DFT results

| Crystal | Symmetry | Case | Functional | Result | experiment |
|---|---|---|---|---|---|
| NbTi4Li3O12 | R3 | - | r²SCAN | calculated bandgap energy 3.28 eV | - |
| ZnB2Se4 | Pc | - | r2SCAN+rVV10 | average volume per atom 18.4 Å^3/atom | - |
| FeZnO2 | P-4m2 | - | r2SCAN+U | ΔHf -1.53 eV atom⁻¹ | - |
| (100) PbCa3Se4 surface | Pm-3m | - | r2SCAN+rVV10 | surface energy σ 0.51 J m-2 | - |
| (100) TcCuO4 surface | I-4 | - | r2SCAN+U | ionization potential 6.81 eV | - |
| Sn3GeS4 | R3 | - | HSEsol | ΔHf -0.40 eV atom⁻¹ | - |
| alpha-magnesium silver antimonide | - | temperature: 300 | HSE06 | four-phonon scattering fraction for heat-carrying phonons at 300 K (BTE, HSE06) 23.4 %; HSE06 BTE mean free path Λ50 at 50% thermal conductivity accumulation at 300 K 10.0 nm | - |
| (221) Cu4Si surface | P2_13 | - | r²SCAN | surface energy σ 1.49 J m-2 | - |
| (121) AlGaAg2Se4 surface | I-4 | - | r2SCAN+rVV10 | surface energy σ 0.62 J m-2 | - |
| tungsten(VI) oxide | P6cc | temperature: 300 | Boltzmann equation in the hybrid HSE06 | average lattice thermal conductivity at 300 K from the Boltzmann transport equation (HSE06) 6.16 W/(m·K); smallest principal value of the HSE06 BTE lattice thermal conductivity tensor at 300 K 3.42 W/(m·K); ratio of largest to smallest principal lattice thermal conductivity at 300 K from the phonon Boltzmann equation at the HSE06 level 3.41; mean ratio of phonon linewidth to phonon frequency at 300 K from the Boltzmann equation with HSE06 force constants 1.79 %; coherence fraction κC/κL at 300 K (HSE06, BTE) 11.19 % | - |
| Cu4KS3 | P4/mmm | - | PBEsol | electrical resistivity at 300 K 64.4 uOhm cm | resistivity 250 μΩ cm (298 K) |
| HgCa2AsP | Cmc2_1 | temperature: 300 | Boltzmann equation in the hybrid HSE06 | average lattice thermal conductivity at 300 K from the Boltzmann transport equation (HSE06) 0.76 W/(m·K); smallest principal value of the HSE06 BTE lattice thermal conductivity tensor at 300 K 0.53 W/(m·K); ratio of largest to smallest principal lattice thermal conductivity at 300 K from the phonon Boltzmann equation at the HSE06 level 1.82; mean ratio of phonon linewidth to phonon frequency at 300 K from the Boltzmann equation with HSE06 force constants 5.80 %; coherence fraction κC/κL at 300 K (HSE06, BTE) 24.11 % | - |